1. a-HfO2 surface prepared with 6.7 OH per nm² and then dosed to an uptake of 1.7 HF per nm², 1.20 nm² supercell: r2SCAN+rVV10 (remark: a rebuilt layer, which a real surface needn't reach; from a provisional projection; one patch of a glass that a learned potential made) mean H-O ICOHP (added H bonded to 1 O) -9.16 eV, mean H-O bond order ICOBI (added H bonded to 1 O) 0.76